Computed values

iron rhodium zinc silicide FeRh4Zn2Si (P4/mmm, no. 123) by DFT (r2SCAN) → slope of ln(magnetic moment) vs. ln(volume) 0.29, bulk modulus (K) 221 GPa
Sc6N2S (C2/m, no. 12) by DFT (r2SCAN) → slope of ln(magnetic moment) vs. ln(volume) 1.26, bulk modulus (K) 85.5 GPa